Calculated properties

crystal; symmetry; system; method; mean electron effective mass [electron masses]
tetragonal perovskite strontium stannate; -; -2.4% [110] uniaxial strain; DFT (PBEsol); 0.30
trigonal Al1 Cu1 O8 W2; P-3m1; -; r2SCAN meta-GGA; 2.21
monoclinic Ga2 Ge1 O7 Sn1; Cm; -; SG4; 0.24
rhombohedral S5 Se1 Zn6; R3m; -; DFT (PBEsol); 0.16